Simulation summary

Crystal  Symmetry  Method  Elastic constant (C44) [GPa]  Elastic constant (C55) [GPa]  Elastic constant (C66) [GPa]
orthorhombic Pt2In2Ga  Immm  r2SCAN  19.4  35.0  34.0